Computed values

- clean (0001) surface of ruthenium, C atom (in C14H16Ru; bonded to 3 C and Ru; one of 2 alike) of reacted Ru(EtCp)2 (split into C14H16Ru (on Ru) and 2 × H (on Ru)), surface coverage 0.99 nm⁻²: r²SCAN on r²SCAN+rVV10 geometries (remark: other products may be lower; the hole is probably overscreened in this small cell) Q_Bader of C (final state, incl. core-hole charge) -1.20 e, ΔN_Bader of the adsorbate (core-hole state minus ground state, overestimates charge transfer) 0.67
- OH-terminated amorphous HfO2 (6.7 OH nm⁻²), C atom (bonded to 3 F and C) of intact adsorbed CF3COOH, surface coverage 0.84 nm⁻²: r²SCAN on r²SCAN+rVV10 geometries (remark: one small patch, and a learned potential made the glass; at best metastable, as a reacted form is lower; a bond of the surface opens) C Bader charge (ground state) 1.86 e, Q_Bader of C (final state, incl. core-hole charge) 0.92 e, ΔN_Bader of the adsorbate (core-hole state minus ground state, overestimates charge transfer) 0.21
- dried amorphous SiO2 surface with strained, exposed Si and a free OH density of 1.4 nm⁻², C atom (bonded to O and 2 C; one of 2 alike) of intact adsorbed acetylacetone (enol), surface coverage 0.69 nm⁻²: r²SCAN on r²SCAN+rVV10 geometries (remark: one small patch, and a learned potential made the glass; the surface is metastable, as it has a lower form; at best metastable, as a reacted form is lower) C Bader charge (ground state) 0.69 e, peak-to-peak variation of the initial-state carbon 1s shift among like atoms 0.15 eV
- Al2O3(0001) (α phase, clean surface), C atom (bonded to H, N and C; one of 2 alike) of intact adsorbed pyridine, surface coverage 0.73 nm⁻²: r²SCAN on r²SCAN+rVV10 geometries C Bader charge (ground state) 0.50 e, peak-to-peak variation of the initial-state carbon 1s shift among like atoms 0.09 eV